First-principles data

## AsLi2O12SbSr6 (#148), -0.8% (11-20) biaxial strain
PET-OMat-S (machine-learned potential) results
energy relative to the unstrained cell: 0.989 meV/atom
mean in-plane stress, positive in tension: -1.458 GPa

## Ca2O4Si (#14), uniaxially strained by -4.5% along [100], zero transverse strain
GGA-PBEsol results
energy relative to the unstrained cell: 15.57 meV/atom
uniaxial stress, positive in tension: -8.032 GPa

## cubic BaO3Sn, -1% [001] uniaxial strain
GGA-PBE results
energy relative to the unstrained cell: 1.085 meV/atom
uniaxial stress, positive in tension: -2.270 GPa

## ordered Ge0.5Si0.5O2 (#65), -1.6% [100] uniaxial strain
PET-OMAD-S (machine-learned potential) results
energy relative to the unstrained cell: 3.407 meV/atom
uniaxial stress, positive in tension: -8.091 GPa

## Al4Cu2Ni3Pt (#156), -0.5% (10-10) biaxial strain
PET-OMat-S (machine-learned potential) results
energy relative to the unstrained cell: 0.449 meV/atom
mean in-plane stress, positive in tension: -1.020 GPa

## CoPd (#187), -1.5% [0001] uniaxial strain
MACE-MPA-0 (machine-learned potential) results
energy relative to the unstrained cell: 2.702 meV/atom
uniaxial stress, positive in tension: -4.309 GPa

## Al2Si2Sr (#164), uniaxially strained by +2% along [0001], zero transverse strain
CHGNet 0.3.0 (machine-learned potential) results
energy relative to the unstrained cell: 1.564 meV/atom
uniaxial stress, positive in tension: 1.031 GPa

## PtSe10Sn4 (#164), +1% [11-20] uniaxial strain
r²SCAN+rVV10 results
energy relative to the unstrained cell: 0.824 meV/atom
uniaxial stress, positive in tension: 0.993 GPa